DFT results

- TiN (Fm-3m), interstitial He, most stable site, He next to 4 N and 4 Ti, He taken from He gas: r2SCAN+rVV10 on rescaled r2SCAN geometries (remark: not checked against measurements) solution energy without ZPE correction 5.05 eV, E_sol incl. r2SCAN ZPE 5.20 eV
- a free-standing (100) film of 6 cation layers cut from monoclinic (P21/c) HfO2, with 2 × (O replaced by 2 F) on each face per 27 Å² cell: r2SCAN+rVV10 (remark: not checked against measurements; the k-mesh can miss a band edge) ionization energy averaged over both surfaces 7.23 eV, electron affinity E_vac − E_C (avg. of both sides) 2.76 eV, calculated band gap E_g (counting any surface states) 4.5 eV
- the gas-phase oxidative addition Ni(PF3)3 + HI → NiHI(PF3)3: ωB97X-D3(BJ) (remark: the path may end in a higher isomer of the product) iodine–hydrogen distance across the broken bond in the product 3.93 Å, product Mayer bond order for the broken iodine–hydrogen bond 0.06, length of the newly formed Ni–I bond in the product 2.50 Å, MBO of the newly formed Ni–I bond in the product 0.81, length of the newly formed Ni–H bond in the product 1.43 Å, MBO of the newly formed Ni–H bond in the product 0.76
- diamond cubic Si (Fd-3m), point defect Tcᵢ, total spin moment of 0 μB in the +1 charge state and 1 μB in the 0 charge state: HSE06 total mass-weighted distortion ΔQ (+1/0) 0.41 amu^½ Å, largest shift in atomic position between the relaxed +1 and 0 charge states 0.01 Å
- wurtzite GaN (P6₃mc), Nᵢ–Hᵢ center, charge +1, C1 symmetry, local vibrational mode: the 2nd highest of 7, a bend or wag of H across its bond to N: r²SCAN KE(defect H)/KE(mode) 0.88, modal KE fraction (N neighbor, 1.34 Å from defect N) 0.07, KE(defect N)/KE(mode) 0.04, polar angle θ of the displacement relative to c (defect H) 55 degrees
- ZnInGaO₄ (R3m), point defect La_Ga: HSE06 ZPL of the conduction-band-to-defect transition (initial charge state +1) 2.75 eV, reorganization energy for electron capture by the q = +1 defect 1.52 eV, mean phonon energy ħω for electron capture at q = +1 38 meV, lower bound on the Huang–Rhys factor S for electron capture in charge state +1 39.8, classical electron capture barrier ΔE_b (initial charge +1) 0.25 eV, PL peak position for radiative electron capture by the +1 charge state 1.22 eV
- Hf₂Ag (I4/mmm): PBEsol cell length a 3.180 Å, c-axis length 11.821 Å
- F_i defect in amorphous In-Zn oxide, cation ratio In:Zn = 1:2, fluoride site in the -1 state, F bound to 3 Zn (1.98, 2.10, 2.24 Å), E_F at the CB edge, vs. ½F₂: HSE06 (relaxed in HSE06) (remark: a learned potential made the glass; not checked against measurements; one site in one model; includes a lasting rearrangement of the glass) formation energy in charge state -1 -2.55 eV
- gaseous TaCl2(OEt)⁻, doublet, anion of: dichloro(ethoxo)tantalum: ωB97M-V//ωB97X-D3(BJ) electronic energy difference E(quartet) − E(doublet) 0.29 eV
- gaseous GaMe2(OAc)⁻, doublet, rearranged, anion of: (acetato)dimethylgallium: ωB97X-D3(BJ) (remark: the ion is at best metastable) zero-point vibrational energy (ZPVE) 3.310 eV
- bare Ir(111), surface Ir atom (bonded to 9 Ir, and to O of the adsorbate; 0.1 Å above the adsorbate-free surface's top heavy atom; one of 3 alike) beside adsorbed atomic O, coverage 0.98 per nm²: r2SCAN+rVV10 minimum bond distance r_min(Ir–Ir) 2.67 Å, longest Ir–Ir bond 2.78 Å, surface–adsorbate Ir–O bond length 2.03 Å
- gas-phase dissociative electron attachment e⁻ + HfEtCl2 → HfCl2⁻ + C2H5: r2SCAN-D4//ωB97X-D3(BJ) (remark: not checked against measurements) thermodynamic threshold (T = 0 K) 1.70 eV